[r2SCAN+rVV10] clean, OH-free siloxane surface of α-quartz SiO2(0001), reaction BCl3 → BCl2* + Cl* (dissociative adsorption), 1.44 nm² cell (remark: may be largely strain): zero-point correction to the reaction energy (from the separated reactants to the product) = 0.03 eV
[r2SCAN+rVV10] H-terminated Si(001)-(2×1) except at the reaction site, reaction Cl* + H* → HCl(g) (recombinative desorption) at the two atoms of one dimer (Si-Cl and Ge-H), 2.36 nm² cell: zero-point vibrational energy (ZPVE) correction to the reaction energy for forming the separated products = -0.07 eV